Relaxed structures from a DFT study of these cases:
- C on Ga's site with added H near the interface of Al2O3 on GaN(0001)
- C on Ga's site near the interface of Al2O3 on GaN(0001)

They can include metastable forms and reference structures, such as a clean host or a free molecule. Learned potentials proposed many of the starting structures, and made any amorphous part.

A periodic cell (Al52CGa74H5N75O79), relaxed in r2SCAN:
286
Lattice="11.4785 0 0 -0.4415 11.47 0 -0.3313 -0.3754 23.6772" pbc="T T T"
N 7.868 5.494 0.042
N 0.8 10.089 0.036
N 8.748 2.455 0.112
N 2.534 4.002 0.092
N 10.96 4.784 0.124
N 6.97 8.552 0.149
N 6.547 0.173 0.233
N 0.345 1.69 0.189
N 4.758 6.261 0.162
N 1.694 7.061 0.248
N 3.915 9.366 0.187
N 10.052 7.829 0.289
N 9.158 10.886 0.282
Ga 5.167 1.483 0.678
Ga 2.168 2.191 0.706
Ga 7.364 3.735 0.676
Ga 2.554 10.626 0.739
Ga 10.482 3.009 0.767
Ga 4.322 4.469 0.754
Ga 1.231 5.242 0.797
Ga 9.583 6.001 0.799
Ga 6.563 6.749 0.769
Ga 3.496 7.573 0.808
Ga 0.351 8.357 0.823
Ga 5.679 9.829 0.823
Ga 10.97 11.34 0.787
Ga 8.308 0.733 0.851
Ga 8.691 9.082 0.879
N 5.2 1.451 2.67
N 2.126 2.209 2.676
N 10.514 2.98 2.721
N 7.408 3.736 2.68
N 4.321 4.498 2.718
N 1.24 5.267 2.738
N 9.623 6.018 2.748
N 6.544 6.794 2.732
N 3.456 7.571 2.747
N 2.559 10.633 2.704
N 10.963 11.387 2.731
N 8.299 0.701 2.78
N 0.368 8.338 2.76
N 8.733 9.1 2.802
N 5.664 9.864 2.762
Ga 3.447 0.946 3.343
Ga 5.654 3.224 3.338
Ga 6.521 0.194 3.37
Ga 0.367 1.708 3.356
Ga 8.74 2.494 3.372
Ga 2.563 3.984 3.359
Ga 10.954 4.757 3.383
Ga 7.853 5.506 3.361
Ga 4.778 6.281 3.357
Ga 1.693 7.048 3.371
Ga 10.067 7.808 3.368
Ga 6.969 8.576 3.403
Ga 3.885 9.366 3.364
Ga 0.811 10.128 3.378
Ga 9.192 10.893 3.39
N 6.534 0.195 5.324
N 3.443 0.956 5.306
N 0.367 1.712 5.316
N 8.757 2.484 5.332
N 5.661 3.239 5.303
N 2.558 3.998 5.32
N 10.959 4.762 5.34
N 7.866 5.53 5.317
N 4.779 6.303 5.313
N 1.692 7.048 5.314
N 10.072 7.817 5.314
N 6.985 8.599 5.349
N 3.888 9.371 5.319
N 0.807 10.132 5.319
N 9.202 10.895 5.341
Ga 4.331 4.515 5.933
Ga 3.451 7.582 5.94
Ga 0.365 8.335 5.904
Ga -0.069 -0.066 5.975
Ga 8.306 0.695 5.962
Ga 5.204 1.464 5.957
Ga 2.122 2.221 5.979
Ga 10.527 2.977 5.982
Ga 7.425 3.753 5.959
Ga 1.242 5.276 5.977
Ga 9.63 6.039 5.96
Ga 6.547 6.808 5.955
Ga 8.767 9.103 5.962
Ga 5.655 9.882 5.962
Ga 2.567 10.647 5.96
N 0.377 8.337 7.823
N -0.048 -0.076 7.934
N 8.316 0.687 7.918
N 5.193 1.472 7.908
N 2.117 2.235 7.945
N 10.542 2.969 7.947
N 7.438 3.767 7.912
N 4.327 4.537 7.88
N 9.637 6.052 7.918
N 6.558 6.833 7.903
N 3.441 7.598 7.894
N 8.803 9.104 7.917
N 5.662 9.894 7.915
N 2.559 10.652 7.915
N 1.232 5.293 7.952
Ga 8.757 2.473 8.546
Ga 5.654 3.263 8.511
Ga 4.78 6.328 8.497
Ga 1.67 7.106 8.514
Ga 10.144 7.823 8.531
Ga 7.02 8.631 8.518
Ga 3.888 9.383 8.536
Ga 0.808 10.073 8.529
Ga 6.533 0.221 8.559
Ga 3.434 0.956 8.588
Ga 0.375 1.683 8.631
Ga 2.58 4.021 8.559
Ga 10.928 4.768 8.58
Ga 7.874 5.56 8.563
Ga 9.221 10.898 8.566
N 5.649 3.297 10.436
N 4.753 6.382 10.424
N 6.509 0.267 10.508
N 3.373 0.933 10.548
N 8.759 2.478 10.482
N 2.574 4.085 10.528
N 7.886 5.607 10.528
N 1.496 7.28 10.5
N 10.439 7.876 10.486
N 7.092 8.678 10.453
N 3.89 9.405 10.48
N 0.768 9.771 10.477
N 9.256 10.906 10.513
N 0.38 1.608 10.631
N 10.897 4.756 10.553
C 0.4 8.329 10.902
Ga 1.184 5.358 11.044
Ga 7.427 3.77 11.059
Ga 4.384 4.601 11.08
Ga 6.53 6.902 11.08
Ga 3.431 7.652 11.108
Ga 8.911 9.119 11.09
Ga 5.694 9.929 11.064
Ga 8.309 0.688 11.174
Ga 5.157 1.54 11.169
Ga 2.129 2.274 11.224
Ga 10.502 2.925 11.15
Ga 2.527 10.58 11.205
Ga 9.645 6.079 11.306
Ga -0.468 11.208 11.281
H 0.403 8.319 11.987
H 8.351 0.615 12.704
O 6.622 7.396 12.843
O 4.819 1.965 12.928
O 7.331 3.397 12.876
O 4.786 4.793 12.915
O 1.068 5.117 12.867
O 3.857 7.49 12.894
O 9.158 8.947 12.909
O 5.366 9.966 12.872
O 1.845 2.541 13.061
O 10.391 3.024 13.071
O 9.069 6.132 13.125
O -0.168 10.718 13.066
O 2.582 10.867 13.077
Al 5.616 3.327 13.744
Al 8.193 7.693 13.687
O 0.228 7.868 13.743
Al 0.482 3.638 13.82
Al 5.316 8.354 13.816
Al 8.73 2.901 13.883
Al 4.021 6.051 13.943
Al 4.191 10.85 13.913
Al 0.846 6.359 14.117
Al 10.658 9.251 14.087
Al 1.603 -0.209 14.314
Al 2.824 2.488 14.565
O 8.639 1.324 14.74
O 2.47 6.111 14.843
O -0.325 5.154 14.866
Al 9.3 5.716 14.938
O 6.964 8.626 14.866
O 5.503 0.452 14.998
O 4.132 3.644 15.008
O 5.102 6.864 15.041
O 4.24 9.395 14.959
O 0.353 0.918 15.061
O 2.999 0.828 15.223
O 6.633 2.954 15.23
O 8.952 3.992 15.202
O 9.456 7.565 15.164
O 9.469 10.231 15.207
Al 10.127 0.5 15.356
O 1.356 3.204 15.406
O 0.771 9.886 15.363
Al 7.003 1.151 15.577
O 7.482 5.889 15.708
Al 7.982 9.618 15.95
Al 6.5 7.311 16.136
Al 7.445 4.179 16.324
Al 4.473 0.833 16.488
O 7.266 11.086 16.538
Al 0.608 1.953 16.623
Al 2.411 6.453 16.575
Al 4.036 9.131 16.648
Al 4.355 3.96 16.749
Al -0.196 4.986 16.655
O 10.328 1.342 16.878
O 2.54 8.198 16.857
Al 0.988 9.184 16.919
O 9.712 5.789 16.997
O 0.75 6.364 16.958
Al 9.576 7.576 17.046
O 7.935 8.285 17.139
O 6.129 1.406 17.197
O 3.812 2.365 17.282
O 5.29 8.025 17.346
O 5.924 4.484 17.412
O 10.781 8.845 17.429
O 3.941 10.735 17.44
O -0.092 3.476 17.535
O 3.261 5.202 17.474
O 8.5 3.77 17.796
Al 9.586 2.423 18.034
Al 7.148 0.349 18.065
O 1.504 1.366 18.097
O 1.567 9.859 18.519
Al 9.054 5.318 18.712
O 8.486 1.165 18.768
Al 3.297 2.312 18.968
O 9.69 7.206 19.022
Al 5.064 7.662 19.068
Al 10.268 9.271 19.113
Al 1.521 -0.02 19.222
Al 5.888 4.622 19.231
O 5.895 10.767 19.226
Al 4.075 10.64 19.344
O -0.633 10.99 19.315
Al 0.297 3.434 19.415
O 2.116 3.654 19.352
Al 2.928 5.297 19.395
O 3.742 8.798 19.435
O 8.681 10.099 19.358
O 10.561 2.155 19.538
O 10.704 4.931 19.473
O 4.651 6.001 19.469
O 1.681 6.626 19.483
O 3.39 0.603 19.604
Al 9.851 0.465 19.683
O 4.792 3.259 19.688
O 7.536 5.188 19.722
Al 1.94 8.43 19.666
Al -0.193 6.646 19.814
O 6.494 8.074 19.938
Al 7.105 9.667 19.852
O 0.112 8.483 20.085
O 1.573 -0.273 21.15
O 0.536 3.599 21.331
O 3.041 5.115 21.316
O 3.976 10.619 21.321
O 9.313 0.61 21.417
O 6.728 2.071 21.353
O 5.809 4.754 21.538
O 2.036 8.651 21.483
O 3.404 2.275 21.571
Al 5.236 2.925 21.567
O 8.963 3.844 21.589
O 10.789 6.306 21.563
O 7.232 9.748 21.627
Al 3.167 0.451 21.679
Al 7.606 5.12 21.657
O 8.022 6.911 21.731
O 10.025 9.254 21.746
O 4.83 7.638 21.752
Al 0.471 9.591 21.764
Al 8.349 2.119 21.896
Al 2.234 3.626 21.884
Al 10.609 4.51 21.916
Al 6.631 8.06 21.885
Al 4.481 5.888 21.97
Al 3.667 9.002 22.008
Al 9.633 7.516 22.138
Al 8.755 10.463 22.141
H -0.004 1.298 22.844
H 6.251 -0.227 22.888
H 1.359 6.711 22.905
N 3.101 0.509 23.657
N 5.267 2.862 23.658

A periodic cell (Al52CGa74H5N75O79, charge +2), relaxed in r2SCAN:
286
Lattice="11.4785 0 0 -0.4415 11.47 0 -0.3313 -0.3754 23.6772" pbc="T T T"
N 7.857 5.498 0.044
N 0.797 10.089 0.04
N 8.741 2.46 0.118
N 2.528 4.012 0.076
N 10.951 4.788 0.132
N 6.54 0.175 0.234
N 0.338 1.693 0.192
N 4.748 6.266 0.171
N 6.96 8.556 0.154
N 3.903 9.366 0.188
N 1.684 7.065 0.259
N 10.041 7.834 0.307
N 9.154 10.891 0.291
Ga 5.162 1.487 0.672
Ga 2.161 2.201 0.695
Ga 7.355 3.739 0.678
Ga 2.549 10.632 0.739
Ga 10.476 3.011 0.771
Ga 4.313 4.47 0.75
Ga 1.225 5.244 0.796
Ga 9.572 6.003 0.804
Ga 6.555 6.752 0.772
Ga 3.484 7.575 0.816
Ga 0.343 8.36 0.832
Ga 5.669 9.832 0.821
Ga 10.967 11.343 0.79
Ga 8.3 0.736 0.852
Ga 8.679 9.088 0.887
N 5.191 1.45 2.669
N 2.119 2.21 2.672
N 10.507 2.979 2.727
N 7.4 3.736 2.684
N 4.313 4.497 2.719
N 1.232 5.265 2.744
N 6.537 6.793 2.738
N 2.552 10.632 2.708
N 10.958 11.386 2.738
N 8.292 0.701 2.784
N 9.614 6.016 2.758
N 3.448 7.57 2.757
N 0.36 8.336 2.774
N 8.724 9.099 2.812
N 5.655 9.862 2.764
Ga 3.439 0.948 3.335
Ga 5.646 3.223 3.333
Ga 6.512 0.193 3.363
Ga 0.362 1.708 3.35
Ga 8.731 2.493 3.368
Ga 2.556 3.982 3.353
Ga 10.946 4.755 3.38
Ga 7.843 5.504 3.361
Ga 4.771 6.277 3.354
Ga 1.686 7.044 3.37
Ga 10.056 7.806 3.367
Ga 6.959 8.574 3.401
Ga 3.878 9.366 3.361
Ga 0.805 10.128 3.376
Ga 9.184 10.893 3.385
N 6.526 0.19 5.322
N 3.433 0.951 5.307
N 0.36 1.706 5.321
N 8.749 2.48 5.334
N 5.651 3.235 5.305
N 2.55 3.992 5.323
N 10.95 4.756 5.349
N 7.858 5.525 5.327
N 4.772 6.297 5.319
N 1.685 7.041 5.327
N 10.063 7.809 5.329
N 3.882 9.366 5.327
N 0.8 10.126 5.328
N 9.194 10.889 5.345
N 6.977 8.593 5.354
Ga 5.196 1.457 5.944
Ga 4.322 4.508 5.928
Ga 3.45 7.576 5.928
Ga 0.358 8.329 5.885
Ga 8.755 9.101 5.949
Ga 2.563 10.643 5.947
Ga -0.079 -0.07 5.96
Ga 8.296 0.691 5.95
Ga 2.115 2.216 5.973
Ga 10.517 2.968 5.974
Ga 7.414 3.745 5.951
Ga 1.235 5.262 5.964
Ga 9.62 6.027 5.954
Ga 6.54 6.802 5.952
Ga 5.652 9.878 5.953
N 0.371 8.325 7.835
N -0.057 -0.089 7.94
N 8.309 0.677 7.911
N 5.183 1.458 7.901
N 10.534 2.957 7.949
N 7.426 3.755 7.913
N 4.315 4.528 7.884
N 9.63 6.039 7.944
N 6.551 6.825 7.911
N 3.437 7.59 7.906
N 8.795 9.097 7.928
N 5.662 9.884 7.913
N 2.551 10.639 7.922
N 2.109 2.228 7.95
N 1.222 5.281 7.965
Ga 6.527 0.214 8.546
Ga 8.746 2.46 8.534
Ga 5.64 3.246 8.498
Ga 4.777 6.312 8.495
Ga 1.676 7.079 8.451
Ga 10.121 7.814 8.472
Ga 7.008 8.62 8.518
Ga 3.895 9.38 8.523
Ga 0.803 10.076 8.475
Ga 3.428 0.95 8.578
Ga 0.369 1.674 8.621
Ga 2.574 4.011 8.565
Ga 10.923 4.745 8.58
Ga 7.853 5.542 8.556
Ga 9.207 10.898 8.559
N 5.623 3.271 10.428
N 4.743 6.371 10.428
N 6.504 0.261 10.494
N 3.357 0.908 10.539
N 8.747 2.459 10.473
N 2.556 4.085 10.542
N 7.855 5.578 10.531
N 10.538 7.892 10.548
N 7.1 8.666 10.461
N 3.904 9.404 10.466
N 0.748 9.662 10.541
N 9.248 10.902 10.508
N 0.374 1.574 10.622
N 10.896 4.715 10.563
N 1.437 7.316 10.584
C 0.403 8.299 10.64
Ga 7.396 3.725 11.049
Ga 10.487 2.874 11.148
Ga 4.377 4.582 11.075
Ga 1.162 5.33 11.102
Ga 6.522 6.896 11.094
Ga 3.462 7.671 11.105
Ga 8.897 9.139 11.096
Ga 5.702 9.936 11.072
Ga 8.288 0.684 11.177
Ga 5.144 1.514 11.157
Ga 2.119 2.251 11.209
Ga 2.563 10.562 11.211
Ga 9.596 5.944 11.296
Ga -0.504 11.21 11.297
H 8.351 0.578 12.705
O 4.798 1.9 12.93
O 7.315 3.347 12.86
O 4.843 4.77 12.901
O 1.056 5.138 12.922
O 6.646 7.414 12.851
O 3.927 7.537 12.87
O 9.204 8.935 12.905
O 5.364 10.025 12.875
O 1.825 2.502 13.035
H 10.96 7.341 13.009
O 10.379 2.976 13.062
O 9.139 6.175 13.115
O -0.179 10.72 13.067
O 2.566 10.824 13.064
O 0.171 7.747 13.561
Al 5.606 3.273 13.746
Al 8.199 7.715 13.702
Al 0.47 3.607 13.8
Al 5.34 8.429 13.827
Al 8.713 2.886 13.881
Al 4.15 6.085 13.876
Al 4.176 10.929 13.93
Al 10.633 9.303 14.138
Al 0.904 6.278 14.343
Al 1.171 11.209 14.314
Al 2.829 2.432 14.526
O 8.642 1.319 14.74
O -0.376 5.037 14.827
O 2.629 6.103 14.756
O 6.998 8.674 14.857
O 5.533 0.477 15.028
O 4.139 3.568 14.988
Al 9.31 5.708 14.959
O 5.154 6.91 15.035
O 4.254 9.445 14.967
O 9.53 7.594 15.139
O 0.405 0.823 15.158
O 3.04 0.754 15.173
O 6.634 2.958 15.227
O 8.896 4.009 15.173
O 0.73 9.708 15.246
O 9.464 10.273 15.23
Al 10.14 0.547 15.385
O 1.37 3.162 15.36
Al 7.022 1.175 15.609
O 7.53 5.942 15.73
Al 7.976 9.671 15.97
Al 6.527 7.354 16.148
Al 7.421 4.205 16.309
O 0.804 6.502 16.359
Al 4.5 0.851 16.512
Al 2.551 6.507 16.473
Al -0.129 5.029 16.613
O 7.272 11.123 16.575
Al 0.637 2.003 16.652
Al 4.328 3.943 16.725
Al 4.078 9.182 16.663
O 10.321 1.517 16.833
O 2.591 8.226 16.843
Al 0.997 9.144 16.887
O 9.804 5.824 16.984
Al 9.58 7.599 17.045
O 7.953 8.312 17.119
O 6.141 1.449 17.224
O 3.79 2.359 17.286
O 5.315 8.056 17.349
O 5.896 4.504 17.376
O 3.205 5.196 17.425
O 10.8 8.84 17.427
O 0.086 3.591 17.545
O 3.966 10.767 17.463
O 8.505 3.83 17.773
Al 7.129 0.372 18.102
O 1.503 1.378 18.109
Al 9.517 2.449 18.062
O 1.552 9.862 18.474
Al 9.053 5.351 18.718
O 8.482 1.179 18.783
Al 3.314 2.323 18.995
O 9.669 7.219 19.007
Al 5.063 7.679 19.072
Al 10.272 9.306 19.108
Al 1.529 -0.016 19.212
Al 5.876 4.638 19.211
O 1.613 6.64 19.334
O 8.682 10.118 19.349
O 5.897 10.779 19.255
O -0.634 11.02 19.287
Al 0.309 3.472 19.412
O 2.14 3.667 19.386
Al 2.907 5.323 19.375
O 4.627 6.012 19.412
O 3.729 8.808 19.417
Al 4.082 10.65 19.376
O 10.558 2.199 19.502
O 10.692 4.961 19.472
O 3.388 0.604 19.609
Al 1.925 8.444 19.639
Al 9.863 0.495 19.695
O 4.81 3.262 19.676
O 7.522 5.203 19.709
Al -0.235 6.672 19.845
O 6.495 8.086 19.936
Al 7.114 9.677 19.865
O 0.1 8.501 20.078
O 1.573 -0.288 21.137
O 6.73 2.079 21.35
O 0.524 3.624 21.323
O 3.011 5.175 21.297
O 3.963 10.614 21.326
O 9.326 0.627 21.422
O 5.789 4.772 21.53
O 2.028 8.623 21.462
O 3.402 2.291 21.555
Al 5.24 2.933 21.566
O 8.954 3.857 21.586
O 10.777 6.324 21.577
O 7.241 9.754 21.635
Al 3.158 0.459 21.681
Al 7.591 5.129 21.657
O 8.015 6.918 21.732
O 4.824 7.642 21.74
O 10.023 9.262 21.751
Al 0.47 9.586 21.771
Al 8.345 2.131 21.906
Al 2.23 3.653 21.858
Al 10.596 4.519 21.929
Al 6.626 8.067 21.891
Al 4.464 5.9 21.985
Al 3.652 8.995 22.011
Al 9.616 7.53 22.16
Al 8.759 10.476 22.151
H -0.017 1.301 22.847
H 6.246 -0.227 22.89
H 1.352 6.717 22.915
N 3.093 0.515 23.653
N 5.262 2.867 23.656

A periodic cell (Al52CGa74H5N75O79, charge +1, net moment 1 μB), relaxed in r2SCAN:
286
Lattice="11.4785 0 0 -0.4415 11.47 0 -0.3313 -0.3754 23.6772" pbc="T T T"
N 0.796 10.091 0.045
N 8.741 2.458 0.115
N 2.527 4.008 0.095
N 10.954 4.79 0.131
N 7.861 5.499 0.051
N 6.541 0.174 0.236
N 0.338 1.691 0.192
N 4.751 6.265 0.172
N 6.965 8.554 0.16
N 3.908 9.367 0.196
N 1.687 7.066 0.26
N 10.047 7.833 0.301
N 9.153 10.888 0.292
Ga 5.162 1.486 0.674
Ga 2.161 2.195 0.701
Ga 7.357 3.739 0.675
Ga 2.548 10.63 0.743
Ga 10.475 3.012 0.764
Ga 4.315 4.472 0.755
Ga 1.225 5.247 0.801
Ga 9.576 6.006 0.805
Ga 6.555 6.752 0.775
Ga 3.486 7.575 0.816
Ga 0.344 8.361 0.833
Ga 5.673 9.831 0.826
Ga 10.966 11.342 0.791
Ga 8.301 0.735 0.85
Ga 8.685 9.084 0.887
N 5.194 1.454 2.67
N 2.117 2.213 2.674
N 10.504 2.982 2.721
N 7.401 3.739 2.682
N 4.313 4.502 2.723
N 1.231 5.274 2.75
N 6.533 6.798 2.742
N 2.551 10.634 2.713
N 10.956 11.388 2.74
N 8.291 0.702 2.782
N 9.614 6.025 2.762
N 3.442 7.572 2.761
N 0.359 8.342 2.777
N 8.726 9.099 2.816
N 5.656 9.864 2.769
Ga 3.44 0.952 3.334
Ga 0.359 1.713 3.347
Ga 5.646 3.227 3.333
Ga 6.512 0.195 3.367
Ga 8.73 2.494 3.366
Ga 2.555 3.987 3.354
Ga 10.944 4.757 3.376
Ga 7.841 5.508 3.359
Ga 4.767 6.284 3.36
Ga 1.68 7.053 3.385
Ga 10.061 7.813 3.381
Ga 6.96 8.578 3.408
Ga 3.877 9.367 3.365
Ga 0.804 10.132 3.386
Ga 9.182 10.895 3.389
N 6.524 0.194 5.325
N 3.437 0.965 5.298
N 0.356 1.719 5.309
N 8.744 2.482 5.33
N 5.65 3.246 5.301
N 2.548 4.002 5.321
N 10.943 4.76 5.339
N 7.85 5.533 5.321
N 4.763 6.309 5.325
N 1.671 7.056 5.348
N 10.069 7.822 5.346
N 3.879 9.368 5.327
N 0.799 10.138 5.337
N 9.19 10.894 5.346
N 6.976 8.6 5.363
Ga 5.198 1.469 5.945
Ga 4.321 4.517 5.928
Ga 9.614 6.031 5.946
Ga 3.44 7.586 5.944
Ga 0.357 8.357 5.935
Ga 2.569 10.659 5.949
Ga -0.084 -0.052 5.965
Ga 8.294 0.695 5.958
Ga 2.112 2.22 5.966
Ga 10.511 2.973 5.971
Ga 7.414 3.752 5.951
Ga 1.224 5.264 5.963
Ga 6.534 6.809 5.958
Ga 8.753 9.109 5.963
Ga 5.644 9.884 5.963
N -0.069 -0.047 7.918
N 8.304 0.676 7.918
N 5.199 1.481 7.896
N 2.106 2.234 7.935
N 10.518 2.966 7.938
N 7.429 3.763 7.908
N 4.315 4.543 7.88
N 9.615 6.038 7.918
N 6.538 6.832 7.915
N 3.41 7.598 7.926
N 0.367 8.377 7.909
N 8.792 9.101 7.946
N 5.646 9.888 7.923
N 2.576 10.676 7.896
N 1.203 5.272 7.957
Ga 8.739 2.462 8.541
Ga 5.646 3.266 8.502
Ga 2.578 4.007 8.546
Ga 4.76 6.326 8.507
Ga 1.645 7.07 8.455
Ga 10.108 7.8 8.471
Ga 6.996 8.628 8.524
Ga 3.869 9.396 8.543
Ga 0.825 10.173 8.535
Ga 6.521 0.22 8.555
Ga 3.447 0.981 8.576
Ga 0.361 1.706 8.628
Ga 10.893 4.747 8.578
Ga 7.845 5.548 8.562
Ga 9.221 10.906 8.569
N 5.643 3.315 10.426
N 4.718 6.389 10.436
N 6.497 0.256 10.505
N 3.444 1.022 10.53
N 8.73 2.45 10.482
N 2.595 4.043 10.515
N 7.829 5.575 10.529
N 7.068 8.668 10.46
N 3.854 9.411 10.492
N 0.903 10.307 10.464
N 9.273 10.898 10.518
N 0.367 1.695 10.629
N 10.84 4.706 10.556
N 1.359 7.093 10.586
N 10.413 7.641 10.552
C 0.22 7.752 10.857
H 0.682 9.376 10.88
Ga 1.151 5.154 11.049
Ga 7.399 3.738 11.063
Ga 4.38 4.599 11.094
Ga 6.504 6.891 11.098
Ga 8.83 9.164 11.136
Ga 5.673 9.929 11.075
Ga 8.286 0.671 11.179
Ga 5.188 1.575 11.174
Ga 2.145 2.263 11.237
Ga 10.457 2.904 11.17
Ga 3.45 7.673 11.16
Ga 2.618 10.733 11.22
Ga -0.039 -0.111 11.315
Ga 9.542 5.911 11.363
H 8.342 0.56 12.707
O 4.835 1.969 12.933
O 7.331 3.39 12.881
O 4.785 4.795 12.921
O 1.071 5.051 12.866
O 6.615 7.382 12.852
O 3.852 7.489 12.922
O 9.14 8.907 12.899
O 5.364 9.956 12.88
O 1.844 2.499 13.073
O 10.377 3.007 13.088
O -0.183 10.739 13.06
O 2.607 10.893 13.092
O 9.034 6.082 13.151
O 0.209 7.83 13.468
Al 8.185 7.66 13.711
Al 5.616 3.327 13.762
Al 0.475 3.608 13.843
Al 5.322 8.349 13.843
Al 8.714 2.893 13.912
Al 4.202 10.85 13.94
Al 4.015 6.039 13.965
Al 0.827 6.364 14.046
Al 10.689 9.214 14.028
Al 1.162 11.229 14.318
Al 2.824 2.461 14.583
O 8.642 1.303 14.734
O 2.44 6.13 14.819
O -0.315 5.162 14.86
O 6.973 8.61 14.868
O 5.514 0.458 15.008
O 4.127 3.641 15.011
Al 9.31 5.699 14.975
O 4.258 9.395 14.979
O 0.375 0.865 15.107
O 5.1 6.853 15.059
O 9.511 7.554 15.144
O 3.008 0.802 15.245
O 6.648 2.953 15.232
O 8.964 3.977 15.228
O 9.471 10.212 15.177
O 0.759 9.774 15.287
Al 10.132 0.478 15.362
O 1.351 3.179 15.41
Al 7.016 1.143 15.589
O 7.492 5.889 15.699
Al 7.995 9.613 15.948
Al 6.508 7.304 16.156
Al 7.445 4.178 16.338
Al 4.485 0.833 16.506
O 7.277 11.077 16.545
Al 0.604 1.948 16.643
Al 2.4 6.466 16.559
Al -0.18 5 16.659
Al 4.049 9.134 16.671
Al 4.346 3.966 16.756
O 10.316 1.363 16.867
O 0.734 6.411 16.94
O 2.551 8.204 16.85
Al 0.983 9.164 16.903
O 9.716 5.785 16.988
Al 9.598 7.575 17.048
O 7.952 8.268 17.122
O 6.144 1.406 17.203
O 3.816 2.367 17.288
O 5.919 4.494 17.409
O 5.304 8.027 17.359
O 10.773 8.87 17.423
O -0.077 3.49 17.538
O 3.242 5.208 17.459
O 3.955 10.739 17.454
O 8.496 3.779 17.809
Al 9.579 2.429 18.04
Al 7.156 0.343 18.075
O 1.506 1.37 18.108
O 1.559 9.859 18.5
Al 9.054 5.325 18.719
O 8.489 1.167 18.774
Al 3.296 2.315 18.976
O 9.696 7.206 19.009
Al 5.063 7.665 19.08
Al 10.27 9.286 19.11
Al 1.523 -0.022 19.223
Al 5.886 4.628 19.234
O 5.9 10.771 19.24
O -0.634 11 19.315
Al 0.297 3.442 19.419
O 2.118 3.66 19.358
Al 2.922 5.306 19.397
O 3.739 8.804 19.433
O 8.68 10.101 19.363
Al 4.083 10.645 19.359
O 10.562 2.164 19.537
O 10.703 4.938 19.476
O 4.644 6.003 19.461
O 1.674 6.633 19.477
O 3.391 0.603 19.609
Al 9.853 0.474 19.692
O 4.793 3.263 19.69
O 7.532 5.199 19.725
Al 1.936 8.437 19.663
Al -0.195 6.653 19.821
O 6.494 8.077 19.948
Al 7.108 9.67 19.866
O 0.108 8.492 20.084
O 1.573 -0.277 21.15
O 0.532 3.606 21.335
O 3.036 5.124 21.319
O 3.975 10.619 21.33
O 9.314 0.615 21.425
O 6.724 2.075 21.358
O 5.804 4.761 21.543
O 2.032 8.65 21.483
O 3.4 2.28 21.572
Al 5.232 2.93 21.567
O 8.959 3.851 21.594
O 10.785 6.314 21.568
O 7.234 9.75 21.64
Al 3.163 0.454 21.68
Al 7.602 5.126 21.66
O 8.021 6.915 21.74
O 4.826 7.641 21.757
O 10.026 9.258 21.756
Al 0.468 9.591 21.769
Al 8.344 2.123 21.898
Al 2.231 3.633 21.884
Al 10.604 4.516 21.921
Al 6.628 8.062 21.893
Al 4.475 5.892 21.98
Al 3.661 9.002 22.015
Al 9.63 7.521 22.148
Al 8.756 10.467 22.149
H -0.013 1.297 22.847
H 6.245 -0.229 22.892
H 1.351 6.718 22.916
N 3.095 0.512 23.66
N 5.261 2.867 23.662
